Calculations on GaIr2Ni4Si [P-4m2] with r2SCAN meta-GGA yield a field gradient Vzz (Ga) of -1.73 ×10²¹ V/m², a field gradient's asymmetry (Ga) of 0.00, a quadrupole coupling size (Ga) of 7.14 MHz, a highest NQR line (Ga) of 3.57 MHz, a field gradient Vzz (Si) of -0.67 ×10²¹ V/m² and a field gradient's asymmetry (Si) of 0.00.

With r²SCAN+rVV10, we obtain for rhombohedral O8P2Pb3 a field gradient Vzz (P) of -0.053 ×10²¹ V/m² and a field gradient's asymmetry (P) of 0.00.

With r2SCAN meta-GGA, we obtain for Ga4InLa2Pd3 [P-4m2] a field gradient Vzz (La) of 6.21 ×10²¹ V/m², a field gradient's asymmetry (La) of 0.32, a quadrupole coupling size (La) of 30.9 MHz, a highest NQR line (La) of 6.56 MHz, a field gradient Vzz (In) of -7.21 ×10²¹ V/m² and a field gradient's asymmetry (In) of 0.00.

Calculations on C4H3NO3 [P2_1/c] with r²SCAN+rVV10 yield a field gradient Vzz (N) of -5.99 ×10²¹ V/m², a field gradient's asymmetry (N) of 0.51, a quadrupole coupling size (N) of 2.96 MHz and a highest NQR line (N) of 2.60 MHz.